DFT results

We ran DFT (r2SCAN) on In2Al2P3Sb (R3m) and found that its ρ is 4.103 g/cm^3, its average nearest-neighbor distance is 2.464 Å, its unit-cell parameter a is 4.147 Å, its unit-cell parameter c is 40.62 Å and its mean distance d_avg of the 4 nearest atoms from the In site is 2.583 Å.
When NbPtS3Se (Pm, No. 6) is calculated with rVV10, the calculated energy gap is 0.0 eV.
We ran BEEF-vdW on ordered Na0.5Li0.5S (P-6m2, No. 187) and found that its hole conductivity effective mass (directional harmonic mean) is 0.977 m₀, its elastic stiffness c11 is 57.39 GPa, its elastic stiffness c12 is 36.47 GPa, its elastic stiffness c13 is -5.18 GPa and its elastic stiffness c33 is 98.85 GPa.
We ran WC on BiGaSO6 (P312, No. 149) and found that its calculated energy gap is 2.4 eV.
We ran PET-MAD-S 1.6 (machine-learned potential) on Na2ThBr2I4 (C2/m, No. 12) (remark: without LO-TO splitting) and found that its maximum zone-center phonon frequency (no LO-TO splitting) is 177 cm⁻¹.
We ran DFT (r2SCAN) on ordered Ga0.25Al0.75N (C2/m, No. 12) (under 8 GPa) and found that its longest Ga–X distance (X = first-shell neighbor) is 2.059 Å and its relative change in volume ΔV/V_0 is -2.764 %.
When W2Ti2Si3Ge (Pm, No. 6) is calculated with DFT (LDA), the density of states within about 0.2 eV of the Fermi energy is 0.493 states/eV per atom.
When K3H2F (P-3m1, No. 164) is calculated with DFT (r2SCAN), the unit-cell parameter a is 3.904 Å, the unit-cell parameter c is 9.564 Å, the ρ is 1.819 g/cm^3 and the average nearest-neighbor distance is 2.745 Å.
We ran DFT (PBEsol) on Pb3Ga3Ge2SbO14 (P321, No. 150) and found that its elastic stiffness c13 is 79.81 GPa, its elastic stiffness c33 is 183.1 GPa, its elastic stiffness c44 is 41.78 GPa, its Poisson's ratio (Voigt–Reuss–Hill average) is 0.338, its isotropic aggregate V_P is 4.728 km/s and its transverse wave speed c_T in a polycrystalline solid is 2.341 km/s.
When vacancy-ordered double perovskite Rb2TeBr6 (Fm-3m) (on the lattice of Cs2TeBr6) is calculated with PBEsol+D3(BJ), the hole conductivity effective mass (directional harmonic mean) is 1.174 m₀.
We ran DFT (PBEsol) on Sr4InGa5Si2 (Imm2) and found that its wavenumber of the lowest-lying optical phonon at the Brillouin zone centre (negative if imaginary) is 26.22 cm⁻¹.
When Fe2NiPd (Cmmm, No. 65) (at the lattice parameters of Fe2PtPd) is calculated with hybrid DFT (HSE06), the calculated energy gap is 0.0 eV.
We ran DFT (r2SCAN) on tetragonal SiS2 (I-42d) and found that its Voigt–Reuss–Hill shear modulus is 22.14 GPa, its E_Hill is 53.45 GPa, its elastic stiffness c11 is 59.80 GPa, its elastic stiffness c12 is -2.35 GPa, its elastic stiffness c13 is 29.65 GPa and its elastic stiffness c33 is 55.79 GPa.
We ran hybrid DFT (HSE06) on Ru2Cu2Co (Immm, No. 71) (remark: doubtful: it relaxed to a cell whose proportions differ from the given one's by over 8%) and found that its net magnetic moment μ is 1.3 μ_B/atom.
When Ga4TeS3H4 (P1, No. 1) is calculated with HSE06+D3(BJ), the average volume per atom is 19 Å^3/atom.
When LaYCu2O4 (P-3m1, No. 164) ((1,1) superlattice) is calculated with rev-vdW-DF2, the m_e* is 0.94 m₀.
When SrMgO2 (P3121) is calculated with PBEsol+D3, the hole conductivity effective mass (directional harmonic mean) is 3.304 m₀, the Voigt–Reuss–Hill shear modulus is 36.62 GPa, the E_Hill is 97.48 GPa, the elastic stiffness c11 is 155.8 GPa and the elastic stiffness c12 is 87.03 GPa.
We ran DFT (LDA) on SrMnRuAs2 (F222, No. 22) (remark: not the ground state) and found that its density of states within about 0.4 eV of the Fermi energy is 0.721 states/eV per atom and its maximum local spin moment is 2.027 μ_B.
In the lab, CuGaS2 (I-42d) shows a band gap of 2.49 eV. We ran WC on CuAu-type copper gallium sulfide and found that its calculated energy gap is 0.5 eV.
When ordered Ba0.5Ca0.5Si2 (C2221, No. 20) is calculated with DFT (LDA), the density of states within about 0.4 eV of the Fermi energy is 0.250 states/eV per atom.
We ran DFT (r2SCAN) on Ca2CoO3 (Immm, No. 71) (remark: doubtful: the gap is so narrow that the bands may be crossed or inverted) and found that its calculated energy gap is 0.1 eV.
When HgPbF6 (R-3, No. 148) is calculated with hybrid DFT (HSE06), the formation enthalpy is -1.8 eV atom⁻¹.
When Ag2AcLaSe4 (P2/m, No. 10) is calculated with DFT (r2SCAN) (remark: doubtful), the hole conductivity effective mass (directional harmonic mean) is 0.467 m₀.
We ran SevenNet-l3i5 (machine-learned potential) on BaIn4Ge2Si (P4/mmm, No. 123) and found that its formation enthalpy is -0.1 eV atom⁻¹.